DFT results

half-Heusler ZrRuSb
functional: r²SCAN
λ_e-ph: 0.85
relative contribution of the three lowest phonon branches to λ: 43 %
T_c: 7.3 K
superconducting Tc from anisotropic theory: 7.4 K
Tc (McMillan): 7.6 K
Tc (Allen-Dynes): 7.9 K

BaNi2Al9 (P6/mmm)
functional: r²SCAN
λ_e-ph: 0.42
relative contribution of the three lowest phonon branches to λ: 22 %
T_c: 0.45 K
superconducting Tc from anisotropic theory: 0.48 K
Tc (McMillan): 0.55 K
Tc (Allen-Dynes): 0.56 K

LaYPd4Sn2 (P-6m2)
functional: PBEsol+SOC
λ_e-ph: 0.41
relative contribution of the three lowest phonon branches to λ: 36 %
T_c: 0.22 K
superconducting Tc from anisotropic theory: 0.21 K
Tc (McMillan): 0.26 K
Tc (Allen-Dynes): 0.26 K

BaAl2Si2 (I4/mmm)
functional: r²SCAN
λ_e-ph: 0.25
relative contribution of the three lowest phonon branches to λ: 30 %
T_c: 0.00 K
superconducting Tc from anisotropic theory: 0.00 K
electronic specific heat coefficient γ including electron-phonon enhancement: 2.8 mJ/(K² mol of formula units)
spin-summed density of states at the Fermi energy: 0.19 per eV per atom

YPd2Si (Pnma)
functional: r²SCAN
λ_e-ph: 0.34
relative contribution of the three lowest phonon branches to λ: 18 %
T_c: 0.00 K
superconducting Tc from anisotropic theory: 0.00 K
electronic specific heat coefficient γ including electron-phonon enhancement: 4.3 mJ/(K² mol of formula units)
spin-summed density of states at the Fermi energy: 0.35 per eV per atom

La3Sn7 (Cmmm)
functional: PBEsol+SOC
λ_e-ph: 0.63
relative contribution of the three lowest phonon branches to λ: 20 %
T_c: 1.9 K
superconducting Tc from anisotropic theory: 2.0 K
Tc (McMillan): 2.1 K
Tc (Allen-Dynes): 2.1 K

HfTa2 (P6_3/mmc)
functional: PBEsol+SOC
λ_e-ph: 0.70
relative contribution of the three lowest phonon branches to λ: 18 %
T_c: 3.2 K
superconducting Tc from anisotropic theory: 3.4 K
Tc (McMillan): 3.4 K
Tc (Allen-Dynes): 3.5 K

CaPdAl (Pbcm)
functional: r²SCAN
λ_e-ph: 0.24
relative contribution of the three lowest phonon branches to λ: 16 %
T_c: 0.00 K
superconducting Tc from anisotropic theory: 0.00 K
electronic specific heat coefficient γ including electron-phonon enhancement: 3.0 mJ/(K² mol of formula units)
spin-summed density of states at the Fermi energy: 0.34 per eV per atom